Simulation summary

trigonal Ag₇In₃ (#156), uniaxial strain ∥ [0001]: -1.6% / PBE (remark: doubtful: the k-mesh, or the interpolation on it, may be too coarse) / average strain perpendicular to the loading direction: 0.575 %